Calculated properties

According to HSE03, AlInMgSe2S2 (C2) (remark: doubtful: it includes the strain energy of another functional's geometry) has an energy of mixing from MgInAlSe4 and MgInAlS4 in the I-4 structure of 2.897 meV/atom.